According to r²SCAN + T-matrix and Boltzmann transport, interstitial Mg in beta-Si3N4 (space group P63/m) (charge +2, no free-carrier scattering, 1e20 defects/cm³, averaged over directions) (remark: this method missed its lab check on dopants that give free carriers; the defect's scattering is probably a little low; this method makes the pure crystal's conductivity far too high; rough, as an atom is too loosely held to be harmonic) has an additional thermal resistivity at room temperature of 2.0 m K/kW.